{"formula": "TiWO5", "sg": "Pmn21", "case": "at 6 GPa", "xc": "DFT (PBEsol)", "calculated band gap [eV]": 0.49}
{"formula": "TiMoSSe3", "sg": "P3m1", "case": "on the lattice of WMoSSe3", "xc": "r2SCAN+rVV10", "calculated band gap [eV]": 0.00}
{"formula": "MnCoPd2", "sg": "Pmmm", "case": "+1% uniaxial strain along [001]", "xc": "AM05", "calculated band gap [eV]": 0.00}
{"formula": "ScZn2CuSe4", "sg": "No. 121", "xc": "DFT-LDA", "calculated band gap [eV]": 1.33}